{"compound": "BiIr₂Zr₂Sb", "space_group": "P-4m2, No. 115", "method": "GGA-PBEsol", "wavenumber of the lowest-lying optical phonon at the Brillouin zone centre (negative if imaginary) [cm-1]": 92.70}
{"compound": "AlIn3P3Sb", "space_group": "Pm", "system": "+2.4% uniaxial strain along [100]", "method": "PET-MAD-S 1.6 (machine-learned potential)", "wavenumber of the lowest-lying optical phonon at the Brillouin zone centre (negative if imaginary) [cm-1]": 49.67}
{"compound": "ordered ZnS₀.₂₅Se₀.₂₅Te₀.₅", "space_group": "R3m, No. 160", "method": "GGA-PBEsol", "wavenumber of the lowest-lying optical phonon at the Brillouin zone centre (negative if imaginary) [cm-1]": 35.45, "average lattice thermal conductivity at room temperature [W m-1 K-1]": 7.831, "κ_L (⊥ c, 300 K) [W m-1 K-1]": 8.370, "average κ_L at room temperature (isotopically pure) [W m-1 K-1]": 8.088}
{"compound": "cadmium hafnate", "space_group": "R-3, No. 148", "system": "+0.8% isotropic strain within the (10-10) plane", "method": "GGA-PBEsol", "wavenumber of the lowest-lying optical phonon at the Brillouin zone centre (negative if imaginary) [cm-1]": 100.0}
{"compound": "Cu₄Cd", "space_group": "I4/m, No. 87", "method": "r²SCAN", "wavenumber of the lowest-lying optical phonon at the Brillouin zone centre (negative if imaginary) [cm-1]": 118.1}
{"compound": "ordered Si₀.₅Ge₀.₁₂₅Sn₀.₃₇₅", "space_group": "Cmm2, No. 35", "system": "+1.5% isotropic strain within the (001) plane", "method": "r²SCAN", "wavenumber of the lowest-lying optical phonon at the Brillouin zone centre (negative if imaginary) [cm-1]": 64.03}
{"compound": "ZnNiRhCa₂", "space_group": "Imm2, No. 44", "system": "at 6 GPa", "method": "r²SCAN", "wavenumber of the lowest-lying optical phonon at the Brillouin zone centre (negative if imaginary) [cm-1]": 118.2}
{"compound": "infinite-layer CuCaO₂", "system": "ε_[100] = -1%, uniaxial", "method": "HSE", "wavenumber of the lowest-lying optical phonon at the Brillouin zone centre (negative if imaginary) [cm-1]": 157.5}
{"compound": "GeH3Cl", "space_group": "Cmc21", "system": "at 1.5 GPa", "method": "rVV10", "wavenumber of the lowest-lying optical phonon at the Brillouin zone centre (negative if imaginary) [cm-1]": 57.55}
{"compound": "ZrNb3C3", "space_group": "R3m", "system": "at 3 GPa", "method": "r²SCAN", "wavenumber of the lowest-lying optical phonon at the Brillouin zone centre (negative if imaginary) [cm-1]": 64.62}
{"compound": "orthorhombic ruthenium diboride", "system": "+1% isotropic strain within the (100) plane", "method": "r²SCAN", "wavenumber of the lowest-lying optical phonon at the Brillouin zone centre (negative if imaginary) [cm-1]": 139.1}
{"compound": "GaZnRu₄Sc₂", "space_group": "P4/mmm, No. 123", "method": "GGA-PBEsol", "wavenumber of the lowest-lying optical phonon at the Brillouin zone centre (negative if imaginary) [cm-1]": 47.11, "phonon-limited basal-plane resistivity at room temperature [uOhm cm]": 40.80, "c-axis electron-phonon resistivity at room temperature [uOhm cm]": 42.99, "EPC constant λ": 0.936, "electron mean free path (EMFP) at room temperature [nm]": 2.017}
{"compound": "Al2InGa2As5", "space_group": "Cm", "system": "+2.4% biaxial strain in the (010) plane", "method": "HSE", "wavenumber of the lowest-lying optical phonon at the Brillouin zone centre (negative if imaginary) [cm-1]": 58.91}
{"compound": "La₆Te₄SO", "space_group": "C2/m, No. 12", "system": "at 2 GPa", "method": "GGA-PBEsol", "wavenumber of the lowest-lying optical phonon at the Brillouin zone centre (negative if imaginary) [cm-1]": 51.58}
{"compound": "Y₂SiS", "space_group": "P4/mmm, No. 123", "method": "r²SCAN", "wavenumber of the lowest-lying optical phonon at the Brillouin zone centre (negative if imaginary) [cm-1]": 111.6}
{"compound": "C49 hafnium digermanide", "system": "-3% isotropic strain within the (010) plane", "method": "GGA-PBEsol", "wavenumber of the lowest-lying optical phonon at the Brillouin zone centre (negative if imaginary) [cm-1]": 83.61}
{"compound": "BiSrKBr₆", "space_group": "P312, No. 149", "method": "GGA-PBEsol", "wavenumber of the lowest-lying optical phonon at the Brillouin zone centre (negative if imaginary) [cm-1]": 12.46, "average electronic part of the relative permittivity": 3.356, "isotropically averaged refractive index n(λ → ∞)": 1.832, "optical birefringence (extraordinary minus ordinary)": -0.087}
{"compound": "Pd₄SrO₈", "space_group": "R-3m, No. 166", "method": "MACE-MPA-0 (machine-learned potential)", "wavenumber of the lowest-lying optical phonon at the Brillouin zone centre (negative if imaginary) [cm-1]": 75.92}
{"compound": "In₂WTi₃", "space_group": "P4/mmm, No. 123", "method": "PET-MAD-S 1.6 (machine-learned potential)", "wavenumber of the lowest-lying optical phonon at the Brillouin zone centre (negative if imaginary) [cm-1]": 79.73}
{"compound": "GaB₂N₂P", "space_group": "I-4m2, No. 119", "system": "+1.2% isotropic strain within the (001) plane", "method": "GGA-PBEsol", "wavenumber of the lowest-lying optical phonon at the Brillouin zone centre (negative if imaginary) [cm-1]": 219.2, "average lattice thermal conductivity at room temperature [W m-1 K-1]": 30.56, "κ_L (⊥ c, 300 K) [W m-1 K-1]": 36.04, "average κ_L at room temperature (isotopically pure) [W m-1 K-1]": 31.95}
{"compound": "ordered Mg₀.₆Zn₀.₄S₀.₂Te₀.₈", "space_group": "Cm, No. 8", "system": "cell parameters taken from Cd₃Zn₂STe₄", "method": "r²SCAN", "wavenumber of the lowest-lying optical phonon at the Brillouin zone centre (negative if imaginary) [cm-1]": 48.34}
{"compound": "Ga₃Co₄Ge", "space_group": "P4/mmm, No. 123", "system": "+1% strain along [110], no Poisson relaxation", "method": "PET-OMat-S (machine-learned potential)", "wavenumber of the lowest-lying optical phonon at the Brillouin zone centre (negative if imaginary) [cm-1]": 67.59}
{"compound": "HgPb₅Te₆", "space_group": "C2/m, No. 12", "method": "GGA-PBEsol", "wavenumber of the lowest-lying optical phonon at the Brillouin zone centre (negative if imaginary) [cm-1]": 14.40}
{"compound": "ordered Mg₀.₅Hg₀.₂₅Zn₀.₂₅Te", "space_group": "Pmm2, No. 25", "system": "+0.8% isotropic strain within the (100) plane", "method": "r2SCAN+D3(BJ)", "wavenumber of the lowest-lying optical phonon at the Brillouin zone centre (negative if imaginary) [cm-1]": 25.63, "average electronic part of the relative permittivity": 7.048, "isotropically averaged refractive index n(λ → ∞)": 2.655}